Simulation summary

| formula | case | theory | remark | result |
|---|---|---|---|---|
| dried amorphous SiO2, with strained, exposed Si and 1.4 free OH per nm² | reaction O-H* + Si2Cl6 → O-Si(SiCl3)Cl2* + HCl (first ligand exchange; SiCl3 = trichlorosilyl), simulation cell of area 1.45 nm² | HSE06-D3(BJ)//r²SCAN+rVV10 | not checked against measurements; may bind too strongly, as part of the slab is held; one patch of a glass that a learned potential made | ΔE_ads of the pre-reaction complex (negative when bound) -0.96 eV |
| β-ZrF4(100) bearing one additional ZrF4 unit | reaction Zr* + 4 F* + 4 CF3COOH(g) → Zr(CF3COO)4(g) + 4 HF(g) at the added Zr atom (originally bonded to 6 F), cell area 1.54 nm² | HSE06-D3(BJ)//r²SCAN+rVV10 | r2SCAN+rVV10 missed its lab check on which materials etch | overall reaction energy, normalized per atom removed 2.52 eV |
| beta-Ga2O3 | Mg_{Ga}-Zn_{Ga} associate, charge 0, spin 1, on the Ga site with 4 O at a mean 1.84 Å and the Ga site with 6 O at a mean 2.00 Å, about C1 symmetry, nucleus: Ga with 4 O at 1.81 to 1.90 Å, 4.81 Å from the atom with the most spin | PBEsol on HSE06 geometries | the ground state is unsure; the isotropic part lacks core polarization | gallium-69 contact hyperfine constant -28.2 MHz; b(⁶⁹Ga) (axial hf term, A∥ = a + 2b) -0.56 MHz |
| H in a subsurface interstitial site of TiN(100) | H adlayer at 9.8 at./nm² (7 at./cell), most weakly held atom buried at its energetically preferred site no more than 2.15 Å down, rest of the layer still on the surface | rev-vdW-DF2 | metastable, as a structure with two adatoms bonded lies lower | lowest of the three vibrational frequencies of H (host atoms fixed) 749 cm-1; wavenumber ν̃ of the second highest of three localised hydrogen vibrations in a static lattice 1266 cm-1; largest of the three hydrogen vibration frequencies in the rigid-lattice approximation 1924 cm-1 |
| additional tin atom in the amorphous Zr2Al2O7 matrix | charge +4, Fermi level at the gap centre, ⟨lowest-energy site⟩ averaged over the simulation cells | HSE06 on r²SCAN geometries | not checked against measurements; a learned potential made the glass | insertion energy relative to an isolated Sn atom -2.35 eV |
| monoclinic ZrO2(-111) surface, hydroxylated to 2.3 terminal OH nm⁻² and 2.3 bridging OH nm⁻², with 2.3 H2O nm⁻² | reaction O-H* + Zr(NMe2)4 → O-Zr(NMe2)3* + HNMe2 (first ligand exchange), surface supercell of 1.33 nm² | r²SCAN+rVV10 | other bonds change too | net Bader charge of the reacting H atom at the saddle point 0.58 e; net Bader charge of the reacting Zr atom at the saddle point 2.45 e; net Bader charge of the reacting N atom at the saddle point -1.24 e |
| WSi2 | step running along the [1-10] direction on the (110) facet, C11b type, unreconstructed surface, single-layer step | RPBE on rescaled PBEsol geometries | the same calculation in r2SCAN+rVV10 missed its lab check; not converged with the slab's thickness or the k-mesh; the unreconstructed terrace may be unstable against steps | step formation energy β per unit length extrapolated to infinite terrace width from 7.8–15.6 Å wide terraces -17.8 meV/Å |
| hafnon (HfSiO4) | Al_{Si}-Va_{O} associate, charge 0, spin 1/2, about Cs symmetry, nucleus: Al with 3 O at 1.72 Å, part of the defect and with the most spin | r²SCAN on HSE06 geometries | - | ²⁷Al quadrupolar coupling constant 12.4 MHz; site spin magnetisation (Voronoi-cell integration) 0.409 electrons |
| reaction SiH3CH3* → SiH2CH3* + H* on Ru/Si-terminated CsCl-type RuSi(110) precovered with 14.4 Si per nm² | A = 0.97 nm² | optB88-vdW//rev-vdW-DF2 | the same calculation in rev-vdW-DF2 missed its lab check on clean surfaces' barriers | forward activation barrier from the adsorbed reactant 0.82 eV; transition-state energy referenced to the vapour-phase reactant 0.45 eV |
| 4H-SiC | Sc_{Si}-H_{i} associate, 4H polytype, -2 charge state, Si site with 4 C neighbors at 1.88–1.89 Å | r²SCAN | - | q_Bader(C) for one atom 3.5 Å from the defect center -2.73 e; q_Bader(Si) for one atom 3.9 Å from the defect center 2.73 e; q_Bader(C) for one atom 4.2 Å from the defect center -2.73 e |
| layered hexagonal (held flat) AlN with Mg on 16.7% of the cation sites and Hf on 16.7% of the cation sites | clamped to the wurtzite phase's (0001) plane at +3% biaxial strain, one quasi-random Al32Mg8Hf8N48 cell | r²SCAN | not checked against measurements | film energy relative to the wurtzite-type film 93.1 meV per formula unit |
| bare (111) face of Cu2O | N atom (in H8NSi3; bonded to 3 Si) of reacted trisilylamine (split into H8NSi3 (on Cu and O) and H (on Cu)), at a coverage of 0.81/nm² | HSE06 ΔSCF on r²SCAN+rVV10 geometries | its lab check passed, but had no case like this; another termination may be more stable; the surface is metastable, as it has a lower form; other products may be lower | N 1s binding energy (referenced to the vacuum level of the adsorbate-free surface, calibrated to one measured line) 403.34 eV |